Computed values

BEEF-vdW on rescaled rev-vdW-DF2 geometries gives N occupying a subsurface interstitial site under the tetragonal MoSi2(110) surface with mixed Mo/Si termination (least strongly bound atom of the N adlayer (5.6 nm⁻², 3 per cell), lowest-energy site at a depth of up to 2.15 Å, other adatoms remaining on the surface) (remark: the same calculation in rev-vdW-DF2 missed its lab check on pure metals; metastable, as a structure with another adatom moved lies lower) an energy relative to the N adatom of 1.18 eV.

r²SCAN+rVV10 on rescaled rev-vdW-DF2 geometries gives interstitial N in the subsurface of Si-terminated NiSi2(111) (weakest-bound N at 5.9 atoms/nm² (3/cell), most stable site at 2.58–5.16 Å depth, others still adsorbed) (remark: the same calculation in rev-vdW-DF2 missed its lab check on pure metals; the layer reconstructs the surface, and other reconstructions may be lower; a whole plane shifted sideways, so it may depend on the slab's size) an energy relative to the N adatom of 1.67 eV.

rev-vdW-DF2 predicts that an interstitial N atom just below the stepped (321) surface of molybdenum (weakest-bound N at 5.4 atoms/nm² (3/cell), most stable site at 2.15–4.3 Å depth, others still adsorbed) (remark: this method missed its lab check on pure metals; a whole plane shifted sideways, so it may depend on the slab's size) has an energy relative to the N adatom of 1.60 eV.